First-principles data

Calculations on TiCu (R-3m) with EAM (force field) (remark: doubtful: it relaxed to a cell whose proportions differ from the given one's by over 8%) yield a G$_{VRH}$ of 29.02 GPa, an E$_{VRH}$ of 78.65 GPa, a C11 of 159.9 GPa, a C12 of 71.08 GPa, a C13 of 51.76 GPa and a C33 of 147.3 GPa. In the lab, TiCu (amorphous) shows a Young's modulus of 96.7 GPa (293 K).

Calculations on ScGa$_2$Al$_3$N$_6$ (No. 156) with PET-OMAD-S (machine-learned potential) yield a G$_{VRH}$ of 82.12 GPa, an E$_{VRH}$ of 213.9 GPa, a C11 of 318.1 GPa, a C12 of 125.3 GPa, a C13 of 103.6 GPa and a C33 of 321.7 GPa.

Calculations on InGa2AsSb2 (I-4m2) with PET-MAD-S 1.6 (machine-learned potential) yield a G$_{VRH}$ of 27.71 GPa, an E$_{VRH}$ of 70.14 GPa, a C11 of 91.54 GPa, a C12 of 20.45 GPa, a C13 of 37.23 GPa and a C33 of 76.26 GPa.

Calculations on TaNbP2 (P-6m2) with PET-OMat-S (machine-learned potential) yield a G$_{VRH}$ of 120.1 GPa, an E$_{VRH}$ of 297.8 GPa, a C11 of 275.8 GPa, a C12 of 120.8 GPa, a C13 of 130.6 GPa and a C33 of 436.9 GPa.

With PET-OMat-S (machine-learned potential), we obtain for Ta$_2$Nb$_3$MoC$_6$ (No. 156) a G$_{VRH}$ of 165.2 GPa, an E$_{VRH}$ of 418.6 GPa, a C11 of 505.1 GPa, a C12 of 182.1 GPa, a C13 of 211.3 GPa and a C33 of 476.0 GPa.

With GFN1-xTB (tight binding), we obtain for hexagonal-diamond germanium a G$_{VRH}$ of 31.33 GPa, an E$_{VRH}$ of 81.76 GPa and an E − E(diamond structure) of 6.06 meV atom⁻¹. In the lab, Ge (Fd-3m) shows a shear modulus of 52 GPa (300 K, sqrt(C44(C11-C12)/2) from single-crystal constants) and a Young's modulus of 138 GPa.

Calculations on cubic CsHgCl3 (Pm-3m) with PBE+D3 yield a G$_{VRH}$ of 12.85 GPa, an E$_{VRH}$ of 34.12 GPa, a C11 of 51.10 GPa, a C12 of 23.96 GPa, a C44 of 12.39 GPa and a Poisson's ratio (Hill) of 0.328.

Calculations on barium hexaboride (No. 221) with MACE-MPA-0 (machine-learned potential) yield a G$_{VRH}$ of 122.2 GPa, an E$_{VRH}$ of 294.8 GPa, a C11 of 368.9 GPa, a C12 of 66.72 GPa, a C44 of 106.0 GPa and a Poisson's ratio (Hill) of 0.206. Experimentally, BaB6 (Pm-3m) has a Young's modulus of 385.4 GPa (293 K).

With SevenNet-0 (machine-learned potential), we obtain for TaWCN (No. 156) a G$_{VRH}$ of 90.63 GPa, an E$_{VRH}$ of 247.5 GPa, a C11 of 462.4 GPa, a C12 of 284.9 GPa, a C13 of 175.7 GPa and a C33 of 559.2 GPa.

With Stillinger-Weber (force field), we obtain for Cd$_3$ZnS$_3$Se (No. 46) a G$_{VRH}$ of 38.39 GPa, an E$_{VRH}$ of 96.16 GPa, a Γ-point frequency of the computational cell's topmost phonon branch of 410.8 1/cm and an energy difference ΔE with respect to the R3m ordered configuration of 0.586 meV atom⁻¹.

With MACE-MPA-0 (machine-learned potential), we obtain for NbPt$_3$ (No. 221) a G$_{VRH}$ of 75.61 GPa, an E$_{VRH}$ of 204.6 GPa, a C11 of 321.6 GPa, a C12 of 186.6 GPa, a C44 of 81.58 GPa and a Poisson's ratio (Hill) of 0.353.

Calculations on Ba$_2$GdSbO$_6$ double perovskite with MACE-MPA-0+D3(BJ) (machine-learned potential) yield a G$_{VRH}$ of 74.32 GPa, an E$_{VRH}$ of 186.7 GPa, a C11 of 259.1 GPa, a C12 of 61.83 GPa, a C44 of 61.41 GPa and a Poisson's ratio (Hill) of 0.256.

Calculations on GaInSb$_2$ (No. 156) with PET-OMat-S (machine-learned potential) yield a G$_{VRH}$ of 20.90 GPa, an E$_{VRH}$ of 53.17 GPa, a C11 of 68.31 GPa, a C12 of 27.70 GPa, a C13 of 19.07 GPa and a C33 of 81.37 GPa.

With MACE-MPA-0 (machine-learned potential), we obtain for Cd5SSe4 (R3m) a G$_{VRH}$ of 12.83 GPa, an E$_{VRH}$ of 34.82 GPa, a C11 of 62.32 GPa, a C12 of 31.61 GPa, a C13 of 27.53 GPa and a C33 of 67.76 GPa.

Calculations on SnSi$_7$ (No. 215) with GFN1-xTB (tight binding) yield a G$_{VRH}$ of 39.57 GPa, an E$_{VRH}$ of 102.8 GPa, a C11 of 124.5 GPa, a C12 of 65.49 GPa, a C44 of 48.14 GPa and a Poisson's ratio (Hill) of 0.299.

With PET-OMat-S (machine-learned potential), we obtain for B2 RuZr (No. 221) a G$_{VRH}$ of 80.86 GPa, an E$_{VRH}$ of 211.0 GPa, a C11 of 343.4 GPa, a C12 of 98.77 GPa, a C44 of 60.92 GPa and a Poisson's ratio (Hill) of 0.305.

With MACE-MPA-0 (machine-learned potential), we obtain for Cu$_2$GaScO$_4$ (No. 164) (at the lattice parameters of Cu$_2$GaAlO$_4$) a G$_{VRH}$ of 44.49 GPa, an E$_{VRH}$ of 125.1 GPa, a C11 of 286.1 GPa, a C12 of 142.2 GPa, a C13 of 174.3 GPa and a C33 of 552.7 GPa.

Calculations on Hf$_3$W$_2$Si$_3$ (No. 193) with MACE-MPA-0 (machine-learned potential) yield a G$_{VRH}$ of 97.65 GPa, an E$_{VRH}$ of 251.5 GPa, a C11 of 367.1 GPa, a C12 of 148.0 GPa, a C13 of 72.33 GPa and a C33 of 458.9 GPa.

With SevenNet-0 (machine-learned potential), we obtain for PtPd$_4$RuSi$_3$ (No. 6) a G$_{VRH}$ of 22.54 GPa and an E$_{VRH}$ of 64.61 GPa.

With EAM (force field), we obtain for CoCu4 (P-1) a G$_{VRH}$ of 53.91 GPa, an E$_{VRH}$ of 142.2 GPa, a Poisson's ratio (Hill) of 0.319, a longitudinal sound speed in the polycrystalline material of 4.775 km/s, a transverse elastic wave velocity in the polycrystal of 2.462 km/s and a θ$_D$ from elastic constants of 361.6 K.

With MACE-MPA-0 (machine-learned potential), we obtain for InGaScAs$_3$ (No. 107) a G$_{VRH}$ of 30.96 GPa, an E$_{VRH}$ of 78.36 GPa, a C11 of 117.1 GPa, a C12 of 60.15 GPa, a C13 of 19.69 GPa and a C33 of 86.70 GPa.

With PET-OMat-S (machine-learned potential), we obtain for NiBe3 (Pm-3m) a G$_{VRH}$ of 78.38 GPa, an E$_{VRH}$ of 203.1 GPa, a C11 of 195.3 GPa, a C12 of 150.9 GPa, a C44 of 169.3 GPa and a Poisson's ratio (Hill) of 0.296.

With SevenNet-l3i5 (machine-learned potential), we obtain for Pb$_6$HgZnTe$_8$ (No. 10) a G$_{VRH}$ of 13.05 GPa and an E$_{VRH}$ of 32.35 GPa.

With PBEsol, we obtain for fluorite calcium fluoride a G$_{VRH}$ of 42.02 GPa, an E$_{VRH}$ of 108.6 GPa, a C11 of 166.7 GPa, a C12 of 47.45 GPa and a C44 of 33.14 GPa. When CaF2 (Fm-3m) is measured, the shear modulus is 42.4 GPa (fluorite, 298 K), the Young's modulus is 110.7 GPa (273.1 K, Hill average of single-crystal constants), the C11 is 163.57 GPa (single crystal), the C12 is 44 GPa (single crystal, 298 K, adiabatic) and the C44 is 33.8 GPa (fluorite, single crystal, 295.5 K, adiabatic).